1. (100) facet of HfF4, reaction Hf(HCOO)4* → Hf vacancy + Hf(HCOO)4(g) at a top Hf atom (originally bonded to 6 F), 1.52 nm² surface cell: r2SCAN+rVV10 (remark: not checked against measurements; a state may be metastable) desorption energy of the etching product 4.89 eV
2. a-C:H with a hydrogen content of 36 at.% (simulation cell C96H54), one CH4 molecule, site: one cell's bottleneck, ring: 17 C, center to nearest atom of undisturbed glass: 1.57 Å, shortest contact: H–H 1.51 Å: rev-vdW-DF2 on r2SCAN+rVV10 geometries (remark: not checked against measurements; the glass is a bond-switching model; a lower path may be missing) gas permeation barrier, taken as the maximum insertion energy along the easiest path through the glass with respect to the free gas 2.91 eV, percolation barrier for diffusion through the glass, measured from the deepest site 2.80 eV